Computed values

monoclinic Ca2SbTeI5 [#12] / r²SCAN+rVV10 / magnetic moment per atom 0.00 μB/atom
monoclinic PdB2S4 [#12] / HSE06 hybrid DFT / calculated bandgap energy 2.13 eV
tetragonal CeHg2F8 [#121] / r²SCAN+rVV10 / ρ_calc 6.90 g/cm^3 / ΔE vs. competing phases 29 meV atom⁻¹ / E_coh per atom 3.87 eV per atom
orthorhombic Ba2LaInO5 [#46] / r2SCAN meta-GGA / mean atomic volume 19.1 A^3/atom
rhombohedral Ag3BiS3 [#148] / r²SCAN+D4 / formation energy per atom -0.14 eV per atom
orthorhombic yttrium mononitride [#63] / DFT (PBE) / formation energy per atom -1.39 eV per atom; vs experimental value: YN (fcc, Fm-3m): formation enthalpy -71.5 kcal/mol (298 K)
orthorhombic Cu2GaSe2I [#36] / r²SCAN+rVV10 / magnetic moment per atom 0.00 μB/atom
triclinic Si3H3OBr7·2H2O [#1], nonmagnetic calculation / r²SCAN+D4 / ρ_calc 2.77 g/cm^3